Task: estimate the AM05 result for PdNiSn (No. 131) (remark: doubtful: it includes the strain energy of another functional's geometry).
Answer: formation energy -0.27 eV/atom

Q: What does DFT-PBEsol give for GaB3As3Sb (No. 156)?
A: The formation energy is 0.16 eV/atom.

Q: What does DFT (LDA) give for ordered Rb0.75K0.25H (No. 221)?
A: The formation energy is -0.28 eV/atom.

Task: estimate the DFT-PBEsol result for MgAl2B6 (No. 166).
Answer: formation energy -0.12 eV/atom

Q: What does SevenNet-0 (machine-learned potential) give for ordered ZnSe0.2Te0.8 (No. 166)?
A: The formation energy is -0.25 eV/atom.

Task: estimate the TM result for CaMgSe2 (No. 63).
Answer: formation energy -1.60 eV/atom

Task: estimate the DFT-PBEsol result for Sr2OsO6 (No. 147).
Answer: formation energy -2.00 eV/atom

Task: estimate the DFT-r2SCAN result for RbSrBiBr6 (P312).
Answer: formation energy -1.75 eV/atom

Task: estimate the DFT-HSE06 result for NiTiAl2 (No. 156).
Answer: formation energy -0.17 eV/atom

Task: estimate the PET-OMAD-S+D3(BJ) (machine-learned potential) result for K2CdTe2 (No. 72).
Answer: formation energy -0.81 eV/atom

Q: What does DFT-r2SCAN give for KH2PO3S (No. 8)?
A: The formation energy is -1.66 eV/atom.

Q: What does DFT-HSE06 give for Sc2CoNi5B4 (No. 65)?
A: The formation energy is -0.46 eV/atom.

Task: estimate the DFT-HSE06 result for AgIn2BiS2 (No. 119) (remark: doubtful: it includes the strain energy of another functional's geometry).
Answer: formation energy -0.28 eV/atom

Task: estimate the PET-MAD-S 1.6 (machine-learned potential) result for ordered Cd0.25Hg0.75Se (No. 215).
Answer: formation energy -0.38 eV/atom

Task: estimate the optB88-vdW result for Mg2Al3InO8 (No. 8).
Answer: formation energy -2.90 eV/atom

Task: estimate the PET-OMAD-S+D3(BJ) (machine-learned potential) result for BaMgGeSe4 (No. 125).
Answer: formation energy -1.07 eV/atom